Simulation summary

Formula & Space group & Functional & Result \\
\hline
Li$_{2}$Mg$_{3}$Si$_{2}$ & R3m & HSE06 & computed E$_{g}$^dir 1.16 eV \\
Ag$_{4}$TeO$_{5}$ & C2/c & r²SCAN & crystallographic density D$_{x}$ 7.75 g/cm^3; ΔE vs. competing phases 10 meV/atom; cohesive energy per atom 3.34 eV per atom \\